DFT results

Task: estimate the Boltzmann equation in r2SCAN+rVV10 result for Ba8P5Br (space group No. 82) (temperature: 600).
Answer: mean κ_lat at T = 600 K obtained by solving the phonon Boltzmann equation with r2SCAN force constants 0.69 W m-1 K-1, lowest principal lattice thermal conductivity at 600 K from the phonon Boltzmann equation with r2SCAN force constants 0.69 W m-1 K-1, κL,max/κL,min at 600 K (r2SCAN, BTE) 1.03, r2SCAN BTE mode-averaged phonon linewidth normalized by frequency at 600 K 6.74 % and proportion of κL due to wave-like phonon tunnelling at 600 K (Boltzmann equation, r2SCAN) 30.42 %